| Crystal | Symmetry | Theory | Theoretical minimum direct band gap [eV] |
|---|---|---|---|
| RaCd2P2 | I4/mmm, tetragonal | HSE06 | 1.077 |